Computed values

LDA gives ZrTaAl in #74 a density of states within about 0.2 eV of the Fermi level of 0.832 states/eV per atom.
r²SCAN predicts that MnAl in P4/mmm has a density of states within about 0.2 eV of the Fermi level of 0.513 states/eV per atom, a mean Fermi velocity of 5.481 10⁵ m/s, a spin polarisation near the Fermi level of -40.03 % and a largest spin moment on one atom of 3.359 μB. In the lab, MnAl (τ, P4/mmm) shows an ordered moment of 1.94 μB (for Mn).
TPSS gives ScZnIn2 in P4/mmm a density of states within about 0.2 eV of the Fermi level of 0.334 states/eV per atom and a mean Fermi velocity of 7.787 10⁵ m/s.
LDA gives YAgGe in P63mc a density of states within about 0.2 eV of the Fermi level of 0.157 states/eV per atom.
PBEsol+SOC gives Mg3Y2Hf in #123 a density of states within about 0.2 eV of the Fermi level of 1.059 states/eV per atom.
GGA-PBEsol gives Rh2AgGa3 in #123 a density of states within about 0.2 eV of the Fermi level of 0.354 states/eV per atom, a shear modulus (Hill average) of 37.80 GPa, a Young's modulus (Hill average) of 104.5 GPa, an elastic constant C11 of 218.3 GPa, an elastic constant C12 of 121.3 GPa and an elastic constant C13 of 131.2 GPa.
r²SCAN gives AuGeSb in P3m1 a density of states within about 0.2 eV of the Fermi level of 0.426 states/eV per atom and a mean Fermi velocity of 11.89 10⁵ m/s.
GGA-PBEsol gives FeNi2S4 in #12 (remark: doubtful: it relaxed to a cell whose proportions differ from the given one's by over 8%) a density of states within about 0.2 eV of the Fermi level of 0.725 states/eV per atom, a spin polarisation near the Fermi level of -18.06 % and a largest spin moment on one atom of 0.385 μB.
r²SCAN predicts that YZrCu2In2 in #187 has a density of states within about 0.2 eV of the Fermi level of 0.774 states/eV per atom.
LAK gives NbW3 in Fm-3m a density of states within about 0.2 eV of the Fermi level of 0.378 states/eV per atom and a mean Fermi velocity of 8.124 10⁵ m/s.
vdW-DF-C09 predicts that Pd7In in #139 (+3% uniaxial deformation along [100]) has a density of states within about 0.2 eV of the Fermi level of 1.267 states/eV per atom.
LDA gives SrHg3Ga in #107 a density of states within about 0.2 eV of the Fermi level of 0.382 states/eV per atom.